First-principles data

| formula | theory | remark | zero-frequency dielectric constant |
|---|---|---|---|
| a-B0.47Mg0.19Zr0.18Si0.16O1.575 | r²SCAN | a learned potential made the glass | 8.25 |
| a-Sn0.54In0.17Zn0.17Ga0.12O1.685 | r²SCAN | a learned potential made the glass | 15.9 |
| a-SiAlBCaOxNy (Si:Al:B:Ca = 64:16:10:10, O:N = 72:28) | r²SCAN | a learned potential made the glass | 7.40 |
| amorphous Si84Ca16 oxynitride with 18% N | r²SCAN | a learned potential made the glass | 5.85 |